Simulation summary

alpha-beryllium monoxide, Ti_{Be}
functional: HSE06
remark: this method missed its lab check on levels
E_ZPL (hole capture, initial charge 0): 5.41 eV
lattice reorganization energy λ (h⁺ capture, initial q = 0): 1.16 eV
mean phonon energy E_ph for capture of a hole by the 0 charge state: 105 meV
lower bound to the Huang-Rhys S factor for hole capture at a centre in charge state 0: 11.0
classical activation barrier to radiationless hole capture at a centre of charge 0: 3.89 eV
emission peak energy for radiative hole capture in charge state 0: 4.25 eV